crystal; system; method; remark; ⁶⁷Zn quadrupolar coupling constant C_Q [MHz]
amorphous InGaZnO4 of low density (5.53 g/cm³); "Zn atom (bonded to 4 O; 2.99 Å from the defect) at an O vacancy (charge 0; the missing O was bonded to 1 In and 2 Ga; nearest metals Ga at 1.6 Å, In at 1.7 Å, Ga at 2.5 Å, Zn at 3.0 Å and Ga at 3.5 Å)"; HSE06 on r²SCAN geometries; "such values missed their lab check; a learned potential made the glass"; 15.7